When CaGa3Al (space group I4mm) is calculated with r2SCAN+rVV10+SOC, the ΔHf is -0.38 eV atom⁻¹.

When Co7Mn (space group Fm-3m) is calculated with HSE03, the near-Fermi-level density of states (DOS, window half-width ≈ 0.2 eV) is 0.383 states/eV per atom, the spin polarization near the Fermi level is -33.70 % and the highest spin moment of any atom is 3.771 μB.

When GaCo2Ge (space group Fm-3m) is calculated with WC, the near-Fermi-level density of states (DOS, window half-width ≈ 0.2 eV) is 0.396 states/eV per atom, the mean Fermi velocity ⟨vF⟩ is 4.708 10⁵ m/s, the spin polarization near the Fermi level is 30.32 % and the highest spin moment of any atom is 0.648 μB.

We ran r2SCAN-L on GaIr2Sr2Ge (space group P4mm) and found that its near-Fermi-level density of states (DOS, window half-width ≈ 0.2 eV) is 0.520 states/eV per atom.

We ran PBEsol on In2AlP2Bi (space group P-3m1) (remark: without LO-TO splitting) and found that its ω_max(Γ) is 280 cm^-1.

We ran SevenNet-0 (machine-learned potential) on ScZnCoGa (space group F-43m) and found that its minimum optical phonon frequency ω_min at the Γ point (imaginary modes negative) is 70.81 cm^-1.

When CdScLaMg (space group F-43m) (+2% uniaxial strain along [100]) is calculated with r²SCAN, the minimum optical phonon frequency ω_min at the Γ point (imaginary modes negative) is 92.85 cm^-1.

We ran TASK on N4S5 (space group P21) and found that its me* is 1.45 mₑ.